DFT results

With DFT (r2SCAN), we obtain for the nickel iridium germanide Ni₃IrGe₄ (No. 11) a bulk modulus B of 160 GPa.

Calculations on MgNiAl2 (P4/mmm) with DFT (r2SCAN) yield a bulk modulus B of 92 GPa.

Calculations on Cu2ZnSiTe4 (I-4) with DFT (r2SCAN) yield a bulk modulus B of 56 GPa.

When Ag (fcc, Fm-3m) is measured, the bulk modulus is 100 GPa. With r²SCAN+rVV10, we obtain for 4H-Ag a bulk modulus B of 113 GPa.

With DFT (r2SCAN), we obtain for PtGaAl (F-43m) a bulk modulus B of 142 GPa.

Calculations on TaFe₄Al₂ intermetallic (No. 166) with DFT (r2SCAN) yield a bulk modulus B of 155 GPa.

Calculations on AlAsO3 (P6322) with r²SCAN+rVV10 yield a bulk modulus B of 57 GPa.

Calculations on the magnesium nickel oxide Mg₃NiO₄ (No. 221) with r²SCAN+U+rVV10 yield a bulk modulus B of 178 GPa.

With DFT (r2SCAN), we obtain for the tungsten rhenium silicide W₅ReSi₁₂ (No. 65) a bulk modulus B of 235 GPa.

Calculations on BaRuIn3 (Pm-3m) with DFT (r2SCAN) yield a bulk modulus B of 66 GPa.

With DFT (r2SCAN), we obtain for the lithium zinc nitride Li₁₃Zn₁₁N₁₂ (No. 1) a bulk modulus B of 123 GPa.

With DFT (r2SCAN), we obtain for KNb₂CS₂ (No. 166) a bulk modulus B of 117 GPa.